Computed values

[DFT-r2SCAN] VZrCN in R3̄m: calculated bandgap = 0.0 eV
[DFT-HSE06] AgTlS(010) surface in Pnma, 6.5 Å thick film: calculated bandgap = 1.7 eV
[DFT-HSE06] Ni2CuIn in I-4m2, (100) surface, 9.3 Å film: calculated bandgap = 0.0 eV
[HSE12s] CaP₃(100) surface in C2/m, 7.9 Å thick film: calculated bandgap = 0.4 eV
[DFT-PBEsol] NbRuRhAl, (110)-oriented slab, approximately 8 Å thick, with Ti on the outermost Al sites: calculated bandgap = 0.0 eV
[DFT-r2SCAN] In2Ga2AlSb5 in I-4m2: calculated bandgap = 0.4 eV
[DFT-HSE06] Sr₂ScO₃Cl(100) surface in P4/nmm, 6.1 Å thick film: calculated bandgap = 3.6 eV
[optB88-vdW] LaTaGe in P4/nmm, (100) surface, 10.1 Å film: calculated bandgap = 0.0 eV